First-principles data

With GGA-PBE, we obtain for tungsten vanadium molybdenum silicide (W2VMoSi8) [No. 2] (remark: doubtful: it includes the strain energy of another functional's geometry) a WMoSi4–WVSi4 mixing energy (C2/m endmembers as reference) of 0.019 meV per atom.